Computed values

Task: estimate the HISS result for a Te atom occupying an O lattice site in beta-Ga₂O₃ [C2/m, no. 12] (3-fold Ga-coordinated O site, mean distance 1.91 Å, total magnetic moment 0 μB for q = +6 and 1 μB for q = +5, metastable configuration for q = +6) (remark: it has rearranged away from the named sites; the same atoms are lower as another defect; one charge is never the lowest (negative U); an unsure charge correction; from an extrapolated curve; such barriers missed their lab check, and real ones can be far lower).
Answer: classical e⁻ capture barrier (CCD curve crossing, q_initial = +6) 0.54 eV

Task: estimate the DD-r²SCAN result for a pair made of an In vacancy and an O vacancy in InGaZnO₄ [P2/m, no. 10] (cation-ordered, In site with 6 O neighbours (mean 2.19 Å) and O site with 3 In + 1 Zn neighbours (mean 2.12 Å), moment 1 μB in charge state +2 and 2 μB in charge state +1, metastable configuration at charge +2) (remark: may be a broken-symmetry spin state; one charge is never the lowest (negative U); from an extrapolated curve; such barriers missed their lab check, and real ones can be far lower).
Answer: ΔEb for hole capture, q = +1 (classical, from potential energy curves along the configuration coordinate) 0.07 eV and Marcus activation energy for hole capture by the defect in charge state +1 0.09 eV

Q: What does DD-r²SCAN give for a pair made of a Ti atom occupying a Si lattice site and a C vacancy in 4H-SiC (hk configuration, C(h) and Si(k) sites, total magnetic moment 0 μ_B for q = 0 and 1 μ_B for q = -1) (remark: the spin is unsure; a lower electronic state was found; from an extrapolated curve; such barriers missed their lab check, and real ones can be far lower)?
A: The classical e⁻ capture barrier (CCD curve crossing, q_initial = 0) is 0.57 eV.

Task: estimate the DD-r²SCAN result for N on Ge's site next to a vacancy of Ge in diamond-cubic Ge [Fd-3m] (net spin 1 μB at charge 0 and 0 μB at charge -1) (remark: the spin is unsure; a lower electronic state was found; depends on the cell's size; from an extrapolated curve; such barriers missed their lab check, and real ones can be far lower).
Answer: ΔEb for hole capture, q = -1 (classical, from potential energy curves along the configuration coordinate) 0.05 eV